{"formula": "TlPbI3 (thallium lead iodide)", "sg": "Cmcm, no. 63", "case": "+1.2% biaxial strain parallel to (001)", "xc": "r²SCAN", "mean electron effective mass [electron masses]": 0.39}